Relaxed structures from a DFT study of these cases:
- a Se vacancy with added F near the interface of amorphous Al2O3 on monolayer WSe2
- a Se vacancy near the interface of amorphous Al2O3 on monolayer WSe2

They can include metastable forms and reference structures, such as a clean host or a free molecule. Learned potentials proposed many of the starting structures, and made any amorphous part.

A periodic cell (Al64FH8O100Se31W16, net moment 1 μB), relaxed in r2SCAN+rVV10:
220
Lattice="13.1978 0 0 0 11.4296 0 0 0 19.3007" pbc="T T T"
Se 4.147 1.002 1.538
Se 7.421 1.026 1.457
Se 4.174 6.683 1.537
Se 7.496 6.664 1.545
Se 9.12 9.505 1.459
Se 2.505 9.571 1.549
Se 5.813 9.557 1.51
Se 0.88 0.981 1.589
Se 10.755 0.994 1.561
Se 5.832 3.846 1.564
Se 2.514 3.855 1.566
Se 9.161 3.859 1.607
Se 12.398 3.899 1.629
Se 0.859 6.727 1.597
Se 10.783 6.728 1.615
Se 12.429 9.621 1.572
W 9.031 11.424 3.059
W 2.537 0.042 3.233
W 5.821 0.054 3.172
W 12.408 0.095 3.235
W 4.169 2.895 3.225
W 7.497 2.877 3.22
W 2.536 5.756 3.232
W 5.833 5.754 3.221
W 4.17 8.598 3.184
W 7.479 8.596 3.167
W 0.863 8.651 3.243
W 10.768 8.66 3.226
W 0.875 2.904 3.251
W 10.797 2.865 3.252
W 9.132 5.751 3.266
W 12.418 5.782 3.289
F 11.088 1.173 4.556
Se 7.526 0.96 4.842
Se 5.821 9.566 4.819
Se 9.101 9.627 4.822
Se 0.877 0.999 4.899
Se 4.204 0.988 4.886
Se 5.838 3.84 4.884
Se 9.142 3.794 4.92
Se 12.419 3.842 4.936
Se 2.534 3.852 4.911
Se 0.895 6.734 4.898
Se 4.191 6.71 4.878
Se 7.47 6.731 4.891
Se 10.761 6.761 4.927
Se 2.556 9.556 4.88
Se 12.388 9.639 4.907
H 1.364 7.488 7.045
H 1.679 11.137 7.116
H 9.498 6.233 7.441
O 12.278 0.566 7.674
H 7.403 8.466 7.752
O 6.925 9.313 7.803
O 9.665 10.261 7.787
O 1.439 10.518 7.817
O 1.352 2.206 7.917
O 9.408 5.419 7.941
O 1.283 7.596 8.009
Al 10.582 0.386 8.124
O 6.814 6.102 8.136
O 4.171 7.474 8.127
O 9.053 1.125 8.223
O 6.567 0.425 8.305
O 7.014 3.368 8.323
O 12.085 8.94 8.345
O 4.231 1.903 8.406
Al 12.918 2.147 8.45
O 11.598 3.206 8.355
O 11.992 5.974 8.35
Al 7.98 10.853 8.37
O 4.336 4.702 8.539
Al 5.275 8.901 8.503
O 4.178 10.269 8.612
Al 12.959 10.534 8.577
Al 5.32 3.265 8.707
Al 12.823 7.363 8.737
Al 10.866 4.716 8.838
Al 7.89 4.94 8.814
Al 5.312 6.271 8.898
Al 5.007 0.383 8.986
Al 2.557 1.979 9.083
Al 8.2 2.313 9.113
Al 2.682 7.294 9.059
Al 10.521 9.406 9.059
Al 2.399 10.247 9.368
O 9.257 3.681 9.539
O 11.31 10.995 9.665
O 5.889 7.982 9.839
O 2.257 5.812 9.883
O 9.699 8.17 9.888
O 2.647 0.445 10.025
O 0.671 10.046 10.023
O 8.293 10.448 10.113
O 13.098 1.695 10.226
Al 3.549 4.573 10.207
O 2.834 8.64 10.223
O 2.416 3.148 10.439
O 5.224 3.346 10.537
O 0.061 7.389 10.487
O 5.043 0.587 10.732
O 7.673 1.709 10.652
O 7.537 4.992 10.667
O 10.582 5.47 10.662
O 4.863 5.883 10.659
Al 0.947 5.936 11.136
Al 8.452 8.921 11.126
Al 11.9 0.681 11.157
Al 9.168 4.398 11.247
O -0.001 4.412 11.269
Al 10.626 7.215 11.295
Al 13.123 9.17 11.385
Al 8.49 0.243 11.456
Al 0.845 2.751 11.507
Al 5.685 7.612 11.513
Al 6.081 1.773 11.559
Al 5.966 4.707 11.597
Al 3.463 0.561 11.67
O 10.178 0.882 11.66
O 11.395 8.816 11.712
O 9.011 7.416 11.99
Al 2.933 8.628 12.014
O 6.827 8.885 12.041
O 10.378 3.428 12.162
Al 11.663 4.679 12.181
O 12.58 10.789 12.249
O 3.551 10.313 12.415
O 1.945 6.171 12.51
O 9.006 10.046 12.495
O 6.995 0.394 12.568
O 1.813 0.958 12.554
O 4.316 7.745 12.649
O 1.25 8.827 12.559
O 12.496 1.802 12.651
O 6.542 3.25 12.658
O 6.379 6.31 12.659
O 11.605 6.432 12.667
O 4.252 1.843 12.806
O 4.448 4.725 13.035
O 1.733 3.414 13.072
O 8.687 5.062 13.135
Al 10.764 9.954 13.08
Al 10.528 1.877 13.227
Al 8.041 6.699 13.178
Al 0.259 0.458 13.485
Al 7.305 9.607 13.622
Al 2.574 5.068 13.726
O 8.672 2.158 13.785
O 12.16 4.245 13.837
Al 4.939 6.425 13.823
Al 2.682 1.917 13.901
Al 5.139 3.172 13.926
Al 7.897 3.727 13.915
O 10.751 0.035 14.057
Al 3.893 10.337 14.148
Al 7.451 0.957 14.156
Al 11.754 7.023 14.3
Al 1.124 8.926 14.3
Al 0.426 3.51 14.38
O 7.835 7.988 14.37
O 10.917 8.644 14.385
O 5.522 9.914 14.641
O 0.437 10.504 14.72
O 3.506 6.154 14.85
O 7.872 10.826 14.804
O 3.277 0.418 14.878
O 0.886 1.823 14.865
O 6.084 1.769 14.942
O 6.493 4.275 14.874
O 2.823 9.061 14.86
O 10.928 2.279 14.985
O 3.605 3.162 14.962
O 0.16 7.6 14.96
O 1.352 4.864 15.053
Al 11.155 4.02 15.331
O 11.047 5.905 15.491
O 5.786 6.918 15.474
Al 10.588 0.61 15.741
O 9.343 4.139 15.913
Al 7.507 7.598 16.11
Al 10.511 8.905 16.131
O 12.741 3.571 16.258
O 8.901 1.162 16.41
Al 4.338 6.395 16.363
Al 5.712 10.107 16.421
O 12.193 0.483 16.549
O 9.357 7.666 16.541
Al 0.143 10.534 16.549
Al 6.565 4.663 16.578
O 9.876 10.438 16.551
Al 8.184 10.871 16.557
Al 3.162 0.484 16.651
Al 6.028 1.728 16.716
Al 0.233 1.816 16.666
Al 3.563 3.445 16.724
Al 0.829 4.775 16.726
Al 9.598 5.894 16.68
Al 2.974 8.925 16.679
Al 0.133 7.767 16.786
O 7.13 9.179 16.843
O 7.713 5.94 16.9
O 12.098 9.03 16.898
Al 8.912 2.783 17.013
O 4.789 4.757 17.009
O 1.289 9.132 17.024
O 4.015 10.35 16.982
O 6.542 0.114 17.098
O 1.458 0.461 17.087
O 4.277 1.837 17.171
O 7.102 3.068 17.27
O 1.967 3.582 17.362
O 3.683 7.566 17.382
O 0.317 6.227 17.489
O 10.201 2.819 18.195
O 10.428 5.43 18.164
H 11.334 5.758 18.228
H 11.745 2.315 18.347
O 12.745 2.122 18.408
H 10.385 3.781 18.371
H 13.131 2.849 18.917

A periodic cell (Al64FH8O100Se31W16, net moment 1 μB), relaxed in r2SCAN+rVV10:
220
Lattice="13.1978 0 0 0 11.4296 0 0 0 19.3007" pbc="T T T"
Se 9.019 3.969 1.51
Se 12.405 3.988 1.538
Se 4.125 6.751 1.538
Se 7.421 6.775 1.534
Se 5.769 9.64 1.54
Se 9.068 9.652 1.535
Se 0.823 1.015 1.606
Se 4.12 1.05 1.579
Se 7.451 1.039 1.559
Se 10.729 1.086 1.558
Se 2.471 3.896 1.571
Se 5.77 3.895 1.569
Se 0.829 6.789 1.566
Se 10.723 6.803 1.573
Se 2.47 9.637 1.559
Se 12.383 9.657 1.551
W 10.704 3.056 3.099
W 5.79 0.106 3.23
W 9.117 0.099 3.21
W 12.329 0.092 3.232
W 0.806 2.953 3.237
W 4.119 2.954 3.244
W 7.448 2.952 3.223
W 2.482 5.81 3.221
W 5.781 5.818 3.215
W 9.061 5.828 3.217
W 12.372 5.838 3.234
W 0.822 8.688 3.23
W 4.126 8.659 3.199
W 7.419 8.673 3.198
W 10.724 8.705 3.218
W 2.477 0.094 3.256
F 10.718 0.681 4.548
Se 0.772 1.051 4.898
Se 4.139 1.05 4.913
Se 7.485 1.051 4.892
Se 2.46 3.906 4.905
Se 5.79 3.909 4.891
Se 9.111 3.876 4.873
Se 12.315 3.876 4.875
Se 0.83 6.767 4.879
Se 4.134 6.759 4.877
Se 7.423 6.777 4.885
Se 10.711 6.794 4.889
Se 2.497 9.6 4.886
Se 5.765 9.618 4.863
Se 9.059 9.63 4.86
Se 12.36 9.641 4.902
H 1.375 7.479 7.043
H 1.687 11.14 7.13
H 9.514 6.209 7.434
O 12.289 0.55 7.679
H 7.417 8.438 7.768
O 6.942 9.287 7.807
O 9.678 10.24 7.795
O 1.449 10.51 7.822
O 1.367 2.182 7.921
O 9.423 5.4 7.943
O 1.299 7.581 8.008
Al 10.593 0.366 8.127
O 6.829 6.085 8.139
O 4.187 7.455 8.131
O 9.065 1.104 8.227
O 6.578 0.398 8.302
O 7.029 3.349 8.325
O 12.101 8.925 8.348
O 4.246 1.884 8.411
O 11.616 3.192 8.359
O 12.004 5.962 8.352
Al 7.993 10.83 8.376
Al 12.933 2.13 8.453
O 4.352 4.684 8.542
Al 5.289 8.883 8.506
O 4.189 10.25 8.614
Al 12.971 10.521 8.584
Al 5.335 3.246 8.711
Al 12.839 7.348 8.738
Al 10.882 4.702 8.839
Al 7.905 4.922 8.816
Al 5.327 6.253 8.901
Al 5.02 0.363 8.99
Al 2.572 1.961 9.087
Al 8.217 2.297 9.117
Al 2.697 7.276 9.059
Al 10.537 9.387 9.065
Al 2.411 10.23 9.372
O 9.272 3.664 9.542
O 11.323 10.977 9.669
O 5.903 7.965 9.843
O 2.271 5.795 9.884
O 9.712 8.152 9.893
O 2.662 0.427 10.029
O 0.685 10.028 10.028
O 8.304 10.429 10.119
O 13.112 1.677 10.229
Al 3.564 4.556 10.209
O 2.848 8.621 10.225
O 2.43 3.131 10.441
O 5.239 3.327 10.54
O 0.078 7.372 10.488
O 5.059 0.567 10.735
O 7.686 1.69 10.653
O 7.551 4.974 10.669
O 10.596 5.453 10.665
O 4.877 5.865 10.663
Al 0.961 5.919 11.136
Al 8.466 8.903 11.131
Al 11.914 0.664 11.16
Al 9.182 4.381 11.25
O 0.013 4.394 11.27
Al 10.639 7.197 11.297
Al 13.137 9.151 11.388
Al 8.503 0.225 11.459
Al 0.859 2.734 11.508
Al 5.699 7.594 11.517
Al 6.094 1.755 11.562
Al 5.981 4.689 11.6
Al 3.478 0.541 11.673
O 10.191 0.864 11.662
O 11.409 8.799 11.714
O 9.026 7.399 11.995
Al 2.947 8.608 12.016
O 6.841 8.866 12.047
O 10.392 3.411 12.165
Al 11.677 4.662 12.181
O 12.593 10.771 12.253
O 3.565 10.293 12.418
O 1.961 6.152 12.511
O 9.02 10.029 12.499
O 7.008 0.377 12.571
O 1.828 0.938 12.558
O 1.265 8.809 12.562
O 12.511 1.784 12.653
O 6.557 3.232 12.661
O 6.393 6.292 12.662
O 11.621 6.415 12.668
O 4.33 7.726 12.653
O 4.267 1.824 12.808
O 4.462 4.707 13.038
O 1.748 3.396 13.074
O 8.701 5.044 13.138
Al 10.778 9.937 13.082
Al 10.542 1.86 13.229
Al 8.055 6.682 13.182
Al 0.274 0.44 13.488
Al 7.317 9.588 13.628
Al 2.588 5.05 13.728
O 8.686 2.14 13.788
O 12.175 4.228 13.838
Al 4.954 6.406 13.826
Al 2.696 1.898 13.903
Al 5.154 3.154 13.928
Al 7.912 3.71 13.919
O 10.764 0.018 14.059
Al 7.465 0.939 14.159
Al 3.907 10.318 14.15
Al 11.768 7.006 14.301
Al 1.139 8.909 14.302
Al 0.44 3.492 14.382
O 7.848 7.97 14.375
O 10.931 8.627 14.387
O 5.536 9.895 14.645
O 0.451 10.487 14.722
O 7.885 10.808 14.808
O 3.292 0.4 14.881
O 0.9 1.805 14.867
O 6.098 1.751 14.944
O 6.507 4.257 14.877
O 3.52 6.136 14.852
O 2.837 9.043 14.863
O 10.941 2.262 14.987
O 3.619 3.143 14.965
O 0.173 7.582 14.962
O 1.367 4.847 15.054
Al 11.169 4.003 15.331
O 11.059 5.888 15.49
O 5.801 6.898 15.478
Al 10.601 0.593 15.743
O 9.354 4.122 15.912
Al 7.521 7.58 16.115
Al 10.524 8.887 16.132
O 12.755 3.554 16.257
O 8.915 1.145 16.413
Al 4.351 6.377 16.366
Al 5.726 10.09 16.425
O 12.207 0.466 16.55
O 9.371 7.649 16.545
Al 6.578 4.647 16.582
O 9.89 10.421 16.553
Al 0.156 10.517 16.552
Al 8.198 10.854 16.561
Al 3.175 0.466 16.654
Al 6.041 1.71 16.718
Al 0.246 1.799 16.668
Al 3.576 3.426 16.726
Al 0.843 4.757 16.727
Al 9.613 5.877 16.682
Al 2.987 8.908 16.682
Al 0.147 7.749 16.788
O 7.143 9.162 16.847
O 7.728 5.922 16.905
O 12.112 9.013 16.9
Al 8.924 2.767 17.014
O 4.801 4.739 17.011
O 1.302 9.114 17.027
O 4.028 10.333 16.985
O 6.556 0.097 17.102
O 1.471 0.443 17.09
O 4.29 1.818 17.174
O 7.114 3.05 17.273
O 1.979 3.562 17.362
O 3.697 7.548 17.385
O 0.329 6.209 17.489
O 10.212 2.807 18.195
O 10.456 5.412 18.159
H 11.365 5.734 18.212
H 11.748 2.3 18.336
O 12.749 2.109 18.404
H 10.403 3.768 18.367
H 13.129 2.844 18.909

A periodic cell (Al64FH8O100Se31W16, net moment 1 μB), relaxed in r2SCAN+rVV10:
220
Lattice="13.1978 0 0 0 11.4296 0 0 0 19.3007" pbc="T T T"
Se 7.137 0.833 1.494
Se 8.836 9.316 1.493
Se 0.596 0.783 1.618
Se 3.866 0.806 1.573
Se 10.478 0.809 1.584
Se 2.229 3.664 1.596
Se 5.548 3.654 1.596
Se 8.881 3.665 1.629
Se 0.568 6.532 1.622
Se 3.886 6.492 1.57
Se 7.208 6.476 1.579
Se 2.222 9.372 1.588
Se 5.531 9.365 1.551
Se 12.146 9.428 1.605
Se 12.109 3.708 1.664
Se 10.496 6.541 1.652
W 8.755 11.235 3.091
W 3.89 8.4 3.222
W 7.198 8.407 3.206
W 5.539 11.29 3.213
W 0.59 2.712 3.278
W 3.886 2.702 3.256
W 7.217 2.688 3.251
W 10.512 2.675 3.283
W 2.241 5.567 3.262
W 5.546 5.562 3.252
W 8.845 5.558 3.295
W 12.138 5.592 3.32
W 0.574 8.446 3.276
W 10.484 8.475 3.26
W 2.254 11.278 3.266
W 12.125 11.334 3.266
F 10.808 0.983 4.593
Se 0.599 0.81 4.922
Se 3.919 0.799 4.921
Se 7.251 0.772 4.874
Se 5.556 3.647 4.914
Se 2.248 3.664 4.938
Se 0.602 6.533 4.947
Se 3.899 6.512 4.914
Se 7.186 6.536 4.921
Se 2.268 9.355 4.908
Se 5.54 9.37 4.864
Se 8.824 9.441 4.861
Se 12.107 9.449 4.938
Se 8.86 3.608 4.952
Se 12.136 3.652 4.964
Se 10.477 6.573 4.95
H 1.476 8.06 7.109
H 1.741 11.21 7.144
H 9.566 6.258 7.428
O 12.341 0.616 7.681
H 7.471 8.528 7.718
O 6.99 9.372 7.785
O 9.734 10.302 7.768
O 1.505 10.559 7.818
O 1.42 2.217 7.906
O 9.477 5.45 7.941
O 1.365 7.68 7.993
Al 10.645 0.426 8.114
O 6.891 6.148 8.143
O 4.248 7.525 8.108
O 9.12 1.168 8.21
O 6.638 0.477 8.315
O 7.083 3.412 8.317
O 12.056 6.032 8.343
O 12.164 8.995 8.337
O 4.3 1.949 8.398
O 11.681 3.263 8.366
Al 8.049 10.9 8.36
Al 12.989 2.192 8.451
O 4.408 4.752 8.527
Al 5.345 8.953 8.487
O 4.244 10.319 8.607
Al 13.024 10.592 8.594
Al 5.388 3.313 8.697
Al 12.901 7.416 8.715
Al 10.939 4.769 8.839
Al 7.961 4.979 8.816
Al 5.384 6.323 8.891
Al 5.074 0.43 8.985
Al 2.76 7.35 9.039
Al 10.591 9.448 9.043
Al 2.628 2.024 9.075
Al 8.266 2.354 9.106
Al 2.47 10.295 9.376
O 9.325 3.718 9.54
O 11.374 11.036 9.661
O 2.313 5.866 9.845
O 5.954 8.034 9.828
O 9.776 8.213 9.879
O 2.72 0.494 10.023
O 0.744 10.099 10.031
O 8.372 10.492 10.103
O 13.172 1.735 10.223
Al 3.611 4.63 10.186
O 2.913 8.685 10.219
O 2.48 3.203 10.421
O 5.294 3.392 10.528
O 0.132 7.435 10.47
O 7.746 1.75 10.648
O 4.924 5.932 10.65
O 5.114 0.631 10.73
O 7.606 5.033 10.665
O 10.653 5.513 10.657
Al 1.017 5.983 11.115
Al 8.532 8.967 11.118
Al 11.971 0.727 11.156
Al 9.239 4.438 11.243
O 0.071 4.458 11.259
Al 10.703 7.259 11.284
Al 8.564 0.287 11.449
Al 13.194 9.211 11.383
Al 0.917 2.798 11.5
Al 5.76 7.665 11.504
Al 6.153 1.818 11.553
Al 6.03 4.753 11.59
Al 3.536 0.606 11.668
O 10.251 0.929 11.657
O 11.468 8.861 11.707
O 9.089 7.462 11.981
Al 3.006 8.668 12.009
O 6.906 8.933 12.032
O 10.451 3.473 12.16
Al 11.736 4.724 12.173
O 12.649 10.834 12.249
O 3.622 10.357 12.41
O 1.888 1.003 12.55
O 2.036 6.212 12.479
O 9.084 10.093 12.488
O 7.069 0.437 12.563
O 12.572 1.849 12.645
O 6.454 6.359 12.646
O 4.395 7.794 12.645
O 1.323 8.867 12.555
O 6.615 3.294 12.65
O 11.686 6.478 12.655
O 4.326 1.889 12.801
O 4.528 4.772 13.029
O 1.811 3.461 13.061
O 8.761 5.108 13.13
Al 10.842 10.004 13.074
Al 10.601 1.924 13.225
Al 8.116 6.746 13.168
Al 0.335 0.506 13.48
Al 7.383 9.656 13.614
Al 2.654 5.117 13.71
O 8.747 2.204 13.782
O 12.237 4.291 13.828
Al 5.019 6.474 13.815
Al 2.758 1.963 13.896
Al 5.216 3.218 13.921
Al 7.969 3.772 13.904
O 10.826 0.084 14.054
Al 3.971 10.383 14.14
Al 7.526 1.003 14.15
Al 11.831 7.073 14.289
Al 1.201 8.978 14.295
Al 0.504 3.56 14.37
O 7.913 8.036 14.36
O 10.996 8.694 14.378
O 5.601 9.963 14.631
O 0.515 10.556 14.714
O 3.584 6.202 14.839
O 7.952 10.874 14.798
O 3.356 0.465 14.872
O 6.16 1.816 14.938
O 0.965 1.873 14.857
O 6.571 4.32 14.868
O 2.901 9.108 14.852
O 11.007 2.327 14.98
O 3.682 3.208 14.956
O 1.429 4.918 15.035
O 0.237 7.65 14.95
Al 11.234 4.068 15.325
O 11.124 5.954 15.475
O 5.866 6.965 15.464
Al 10.667 0.66 15.74
O 9.429 4.184 15.919
Al 7.589 7.646 16.101
Al 10.591 8.954 16.123
O 12.825 3.622 16.246
O 8.984 1.212 16.415
Al 4.418 6.442 16.353
Al 5.793 10.154 16.412
O 12.274 0.537 16.549
O 9.439 7.714 16.534
O 9.957 10.487 16.547
Al 0.223 10.587 16.544
Al 3.244 0.532 16.646
Al 6.648 4.71 16.573
Al 8.265 10.92 16.552
Al 6.11 1.776 16.713
Al 0.316 1.869 16.657
Al 3.647 3.493 16.717
Al 0.912 4.829 16.71
Al 9.682 5.941 16.672
Al 3.055 8.972 16.671
Al 0.213 7.819 16.775
O 7.21 9.226 16.835
O 7.796 5.988 16.89
O 12.179 9.082 16.89
Al 8.998 2.832 17.023
O 4.872 4.805 17
O 1.369 9.183 17.014
O 4.095 10.397 16.974
O 6.622 0.161 17.09
O 1.54 0.512 17.08
O 4.358 1.885 17.167
O 7.183 3.116 17.268
O 2.051 3.639 17.349
O 3.763 7.612 17.374
O 0.401 6.28 17.475
O 10.529 5.473 18.143
O 10.28 2.868 18.214
H 11.432 5.808 18.213
O 12.849 2.186 18.403
H 11.851 2.384 18.363
H 10.467 3.829 18.384
H 0.063 2.892 18.921

A periodic cell (Al64FH8O100Se31W16, charge +1), relaxed in r2SCAN+rVV10:
220
Lattice="13.1978 0 0 0 11.4296 0 0 0 19.3007" pbc="T T T"
Se 10.406 0.845 1.517
Se 0.518 0.792 1.596
Se 3.796 0.817 1.594
Se 7.1 0.82 1.563
Se 2.135 3.674 1.597
Se 5.453 3.673 1.597
Se 8.762 3.71 1.594
Se 12.015 3.732 1.632
Se 0.476 6.54 1.607
Se 3.793 6.516 1.574
Se 7.108 6.534 1.587
Se 10.392 6.572 1.631
Se 2.142 9.388 1.59
Se 5.446 9.397 1.575
Se 8.738 9.416 1.554
Se 12.059 9.419 1.568
W 10.387 2.71 3.222
W 3.802 8.42 3.236
W 7.105 8.451 3.24
W 8.772 11.324 3.189
W 12.027 11.322 3.206
W 0.474 2.717 3.261
W 3.793 2.72 3.265
W 7.129 2.717 3.252
W 2.14 5.582 3.259
W 5.453 5.587 3.255
W 8.748 5.595 3.284
W 12.033 5.606 3.302
W 0.48 8.451 3.262
W 10.396 8.502 3.252
W 2.154 11.292 3.27
W 5.46 11.304 3.254
F 10.392 0.827 4.418
Se 0.46 0.817 4.903
Se 3.809 0.821 4.935
Se 7.156 0.817 4.907
Se 8.774 3.648 4.934
Se 12.008 3.644 4.937
Se 2.132 3.673 4.931
Se 5.464 3.671 4.92
Se 0.495 6.541 4.939
Se 3.797 6.523 4.919
Se 7.094 6.556 4.929
Se 10.386 6.596 4.94
Se 2.163 9.367 4.907
Se 5.442 9.387 4.901
Se 8.748 9.455 4.888
Se 12.024 9.467 4.918
H 1.494 8.194 7.165
H 1.74 11.305 7.228
H 9.592 6.285 7.481
O 12.345 0.608 7.683
H 7.484 8.473 7.78
O 7.015 9.328 7.784
O 9.754 10.286 7.769
O 1.519 10.566 7.814
O 1.446 2.155 7.888
O 9.503 5.444 7.936
O 1.392 7.684 7.98
Al 10.658 0.408 8.143
O 6.919 6.141 8.136
O 4.276 7.511 8.101
O 9.134 1.156 8.201
O 6.646 0.428 8.279
O 11.727 3.275 8.343
O 7.113 3.398 8.311
O 12.074 6.041 8.319
O 12.191 8.992 8.323
O 4.328 1.935 8.389
Al 8.065 10.871 8.367
Al 13.013 2.18 8.45
O 4.439 4.737 8.518
Al 5.363 8.94 8.496
O 4.255 10.301 8.6
Al 13.04 10.59 8.607
Al 5.418 3.297 8.703
Al 12.929 7.414 8.714
Al 10.973 4.77 8.837
Al 7.987 4.97 8.817
Al 5.412 6.31 8.893
Al 5.093 0.411 8.979
Al 2.785 7.341 9.031
Al 10.617 9.428 9.043
Al 2.655 2.007 9.07
Al 8.303 2.351 9.11
Al 2.488 10.281 9.383
O 9.363 3.71 9.537
O 11.396 11.019 9.667
O 2.328 5.854 9.823
O 5.975 8.018 9.832
O 9.8 8.195 9.875
O 2.744 0.481 10.021
O 0.765 10.083 10.034
O 8.398 10.478 10.104
O 13.192 1.723 10.216
Al 3.629 4.622 10.173
O 2.936 8.669 10.219
O 2.498 3.194 10.403
O 5.32 3.375 10.526
O 0.15 7.423 10.468
O 7.765 1.731 10.636
O 4.942 5.914 10.645
O 5.141 0.612 10.722
O 7.633 5.019 10.66
O 10.687 5.506 10.651
Al 1.044 5.974 11.109
Al 8.564 8.956 11.126
Al 11.996 0.721 11.165
Al 9.271 4.436 11.243
O 0.1 4.448 11.256
Al 10.735 7.249 11.287
Al 0.02 9.2 11.39
Al 8.589 0.276 11.45
Al 6.173 1.804 11.548
Al 0.944 2.787 11.499
Al 5.79 7.662 11.512
Al 6.051 4.742 11.586
Al 3.564 0.588 11.666
O 10.275 0.923 11.656
O 11.491 8.854 11.705
O 9.121 7.451 11.984
Al 3.029 8.642 12.012
O 6.938 8.926 12.034
O 10.48 3.466 12.158
Al 11.767 4.715 12.175
O 12.674 10.825 12.253
O 3.645 10.339 12.406
O 1.915 0.996 12.545
O 2.079 6.208 12.461
O 9.112 10.087 12.49
O 7.095 0.43 12.56
O 12.603 1.842 12.64
O 6.642 3.282 12.644
O 6.485 6.349 12.642
O 1.347 8.854 12.557
O 11.717 6.469 12.657
O 4.427 7.784 12.65
O 4.358 1.876 12.794
O 4.56 4.762 13.03
O 1.844 3.454 13.055
O 8.791 5.097 13.126
Al 10.87 9.998 13.076
Al 10.627 1.919 13.229
Al 8.146 6.737 13.171
Al 0.364 0.499 13.48
Al 7.413 9.647 13.62
Al 2.689 5.114 13.702
O 8.775 2.196 13.789
O 12.268 4.282 13.828
Al 5.055 6.463 13.818
Al 2.79 1.954 13.89
Al 5.243 3.207 13.919
Al 7.987 3.76 13.882
O 10.855 0.08 14.056
Al 7.549 0.996 14.145
Al 4.001 10.371 14.136
Al 11.865 7.067 14.29
Al 1.231 8.974 14.297
Al 0.539 3.556 14.364
O 7.946 8.027 14.364
O 11.03 8.688 14.379
O 5.632 9.954 14.631
O 0.544 10.551 14.718
O 3.618 6.194 14.84
O 7.981 10.872 14.801
O 3.385 0.455 14.866
O 6.187 1.809 14.936
O 0.992 1.866 14.853
O 6.607 4.311 14.864
O 2.93 9.1 14.854
O 11.04 2.321 14.985
O 3.711 3.196 14.955
O 1.462 4.917 15.026
O 0.27 7.644 14.954
Al 11.27 4.064 15.326
O 11.165 5.951 15.483
O 5.904 6.95 15.469
Al 10.697 0.653 15.742
O 9.483 4.184 15.948
Al 7.624 7.639 16.107
Al 10.624 8.947 16.123
O 12.864 3.62 16.248
O 9.025 1.207 16.436
Al 4.45 6.435 16.355
Al 5.824 10.151 16.411
O 9.473 7.709 16.542
O 9.987 10.478 16.548
Al 0.254 10.58 16.546
Al 3.274 0.527 16.639
O 12.301 0.53 16.561
Al 0.337 1.86 16.644
Al 6.684 4.709 16.566
Al 8.297 10.917 16.553
Al 6.14 1.773 16.709
Al 3.682 3.492 16.714
Al 0.952 4.833 16.701
Al 9.725 5.938 16.683
Al 3.087 8.966 16.67
Al 0.245 7.814 16.776
O 7.24 9.221 16.84
O 7.834 5.981 16.904
O 12.211 9.078 16.897
Al 9.031 2.83 17.032
O 4.909 4.8 17.002
O 1.402 9.179 17.022
O 4.126 10.393 16.975
O 6.654 0.158 17.095
O 1.569 0.515 17.082
O 4.388 1.88 17.169
O 7.214 3.111 17.27
O 2.095 3.664 17.363
O 3.798 7.608 17.378
O 0.428 6.275 17.482
O 10.59 5.493 18.161
H 11.509 5.795 18.173
O 10.293 2.886 18.253
O 12.882 2.213 18.404
H 11.885 2.418 18.357
H 10.488 3.851 18.392
H 0.111 2.957 18.85
